Calculated properties

Q: What does r2SCAN give for Ar trapped at a vacancy of W in tungsten carbide (P-6m2, hexagonal) (Ar adjacent to 6 C and 7 W)?
A: The QTAIM atomic charge q(Ar) is -0.06 e and the QTAIM atomic basin volume of Ar is 13.0 Å3.

Q: What does r2SCAN give for Ar at an interstitial site (Ar_i) in tantalum monocarbide (Fm-3m, cubic) (alternative low-energy site, Ar kicks out a host C atom and occupies its site, coordinated by 6 Ta and 6 C, 0.40 Å from the nearest ideal C position, with host C displaced off-lattice)?
A: The QTAIM atomic charge q(Ar) is -0.28 e and the QTAIM atomic basin volume of Ar is 13.2 Å3.

Q: What does r2SCAN give for a single Ar atom inserted into amorphous TiSi (one supercell, highest-energy transition state of the easiest percolating path, with Ti atoms at 2.28, 2.30 and 2.79 Å) (remark: a learned potential made the glass)?
A: The atoms-in-molecules (AIM) net charge on the Ar atom is -0.32 e, the approximate partial atomic volume of argon is 32.9 Å3 and the displacement of the most displaced host atom (Ti) is 1.05 Å.

Task: estimate the r2SCAN result for a single Ar atom inserted into amorphous Ta2N (in one cell, at the most stable site, with nearby atoms Ta 2.55, N 2.60, Ta 2.64, N 2.65, Ta 2.69, N 2.73, N 2.80, Ta 3.01, Ta 3.05, Ta 3.20 Å away) (remark: a most stable site has a host atom moved to another place, and a lower one may have been missed; a learned potential made the glass).
Answer: atoms-in-molecules (AIM) net charge on the Ar atom -0.18 e, approximate partial atomic volume of argon 19.9 Å3 and displacement of the most displaced host atom (N) 2.15 Å